First-principles data

Formula; Symmetry; Method; Remark; Result
ZnV2O6; Amm2; DFT-PBEsol; doubtful; hole effective mass mh* harmonically averaged over directions 1.651 m₀
InAt3; C2/m, no. 12; BEEF-vdW; doubtful; hole effective mass mh* harmonically averaged over directions 1.268 m₀
MgZn2S2Se; Imm2, no. 44; DFT (LDA); -; hole effective mass mh* harmonically averaged over directions 0.437 m₀
SrInClBr2; P2_1/m, no. 11; DFT-r2SCAN; doubtful: two programs disagree under PBEsol; hole effective mass mh* harmonically averaged over directions 4.849 m₀
PbZn3Se2Te2; Cm, no. 8; DFT-r2SCAN; -; "hole effective mass mh* harmonically averaged over directions 0.666 m₀; ω_max(Γ) of the simulation cell 208.0 cm^-1"
Sb2PS2; C2/m, no. 12; MS0; -; hole effective mass mh* harmonically averaged over directions 0.387 m₀
Zn4Te3Se; P-43m, no. 215; DFT-PBEsol; -; "hole effective mass mh* harmonically averaged over directions 0.183 m₀; polycrystalline shear modulus in the Voigt-Reuss-Hill approximation 25.03 GPa; Young's modulus (Voigt–Reuss–Hill average) 64.92 GPa; ω_max(Γ) of the simulation cell 190.3 cm^-1; mixing energy relative to ZnTe and ZnSe in the F-43m structure 16.40 meV atom⁻¹; Hill-averaged Poisson ratio 0.297"
MgCd3TeS2Se; Pm, no. 6; DFT-PBEsol; -; "hole effective mass mh* harmonically averaged over directions 0.362 m₀; polycrystalline shear modulus in the Voigt-Reuss-Hill approximation 15.00 GPa; Young's modulus (Voigt–Reuss–Hill average) 41.01 GPa; ω_max(Γ) of the simulation cell 353.6 cm^-1; mixing energy relative to MgCd3S3Se and MgCd3Te3Se in the Pm structure 22.19 meV atom⁻¹; Hill-averaged Poisson ratio 0.367"
CsSiS3; P-1, no. 2; HISS+SOC; -; "hole effective mass mh* harmonically averaged over directions 1.465 m₀; polycrystalline shear modulus in the Voigt-Reuss-Hill approximation 13.25 GPa; Young's modulus (Voigt–Reuss–Hill average) 34.00 GPa; Hill-averaged Poisson ratio 0.283; speed of sound (longitudinal, polycrystalline) 3.789 km s⁻¹; S-wave velocity of the polycrystalline material 2.086 km s⁻¹"
Na4Se3S; P3m1, no. 156; DFT-r2SCAN; -; "hole effective mass mh* harmonically averaged over directions 0.765 m₀; ω_max(Γ) of the simulation cell 348.8 cm^-1; mixing energy relative to NaSe and NaS in the P63/mmc structure 6.411 meV atom⁻¹"
AgAuZnCl4; I-4, no. 82; DFT-r2SCAN; -; "hole effective mass mh* harmonically averaged over directions 3.315 m₀; ω_max(Γ) of the simulation cell 279.6 cm^-1"
Rb2ZnGeSe4; I-42m, no. 121; r²SCAN+rVV10; -; hole effective mass mh* harmonically averaged over directions 0.656 m₀
Li3AlGa2O6; C2/m; DFT-HSE06; doubtful; hole effective mass mh* harmonically averaged over directions 1.630 m₀
AlPSe4; I-4, no. 82; DFT-PBEsol; doubtful; hole effective mass mh* harmonically averaged over directions 0.693 m₀
Mg2Cl3Br; Pmm2, no. 25; MGGAC; doubtful; hole effective mass mh* harmonically averaged over directions 1.927 m₀
Cd3ZnSe4; P-4m2, no. 115; BLYP; -; hole effective mass mh* harmonically averaged over directions 0.134 m₀
RbTlAu2I4; I222; TASK; doubtful; hole effective mass mh* harmonically averaged over directions 1.674 m₀
GaAl6BN8; F-43m, no. 216; DFT-r2SCAN; doubtful; hole effective mass mh* harmonically averaged over directions 0.670 m₀
Na2PtI2Br4; P-1, no. 2; DFT (LDA); -; "hole effective mass mh* harmonically averaged over directions 0.677 m₀; mixing energy relative to Na2PtI6 and Na2PtBr6 in the R-3 structure 5.979 meV atom⁻¹; ω_max(Γ) of the simulation cell 233.4 cm^-1"
KNaBaSn; F-43m, no. 216; TASK; -; hole effective mass mh* harmonically averaged over directions 0.764 m₀
SrCa2N2; P-3m1; DFT-r2SCAN; -; hole effective mass mh* harmonically averaged over directions 1.467 m₀
MgZn5Te6; Pmm2, no. 25; N12; -; hole effective mass mh* harmonically averaged over directions 0.227 m₀
Ag5H4F; R-3m; DFT-r2SCAN; -; hole effective mass mh* harmonically averaged over directions 0.257 m₀
BaWS4; I4_1/a, no. 88; DFT-PBEsol; -; hole effective mass mh* harmonically averaged over directions 1.227 m₀
Ba2AgO2F; R-3m, no. 166; DFT-r2SCAN; doubtful; hole effective mass mh* harmonically averaged over directions 3.062 m₀
K2MgBrClI2; Immm, no. 71; r²SCAN+D4; -; hole effective mass mh* harmonically averaged over directions 1.147 m₀
V4I5Br3; Cm; DFT (LDA); "not the ground state; doubtful"; hole effective mass mh* harmonically averaged over directions 2.290 m₀
GaAl2PAs2; I-4m2, no. 119; r²SCAN+D3(BJ); -; hole effective mass mh* harmonically averaged over directions 0.271 m₀
Ba4Tl3InP4; Cm, no. 8; DFT-r2SCAN; -; hole effective mass mh* harmonically averaged over directions 0.517 m₀
BaSrSn; F-43m, no. 216; MS-PBEl; -; hole effective mass mh* harmonically averaged over directions 0.597 m₀
InGa2Al2P5; Imm2, no. 44; DFT (LDA); -; hole effective mass mh* harmonically averaged over directions 0.262 m₀
CsMgAuTe2; Cmme, no. 67; r²SCAN+SOC; doubtful; hole effective mass mh* harmonically averaged over directions 0.863 m₀